First-principles data

According to vdW-DF-cx, Ge2SbGaTe5 [P3m1] has a DOS near EF (about ±0.4 eV) of 0.322 states/eV per atom.

At the DFT (LDA) level, FeSi-type RuSi(001) (4.7 Å film) shows a workfunction of 4.89 eV.

According to PET-OMat-S (machine-learned potential), rhombohedral Ir3 Mn1 Si4 [#146] has a volume per atom of 13.5 Å³ per atom.

At the DFT-PBEsol level, a neutral phosphorus monovacancy (V(P)) in rhombohedral ordered GaP₀.₂₅As₀.₇₅ [#160] (32-atom cell, from the pure elements) (remark: doubtful) shows a defect formation enthalpy ΔHf of 2.99 eV.

According to DFT-HSE06, the (11-20) surface of H2Cd2O2BrCl [P3m1] (7.4 Å film) has a valence band maximum below the vacuum level of 7.92 eV.

At the DFT-PBE level, a substitutional silicon impurity at the nitrogen site (Si(N)) in B1 InN (1 in 16) (remark: doubtful: the moment doesn't fit the electron count, so bands are partly filled on this k-mesh) shows a net spin magnetic moment per cell of 0.777 Bohr magnetons and a maximum site-projected spin moment of 0.075 Bohr magnetons.

At the DFT-PBEsol level, a substitutional indium impurity at the aluminum site (In(Al)) in trigonal Al1 C1 Hf1 Ta1 [#164] (1 in 8) shows a DOS near EF (about ±0.4 eV) of 0.327 states/eV per atom.

According to PET-OMAD-S (machine-learned potential), the (100) surface of Ta2NbC3 [C2/m] (13.3 Å film) has a surface energy σ of 1.57 J/m2.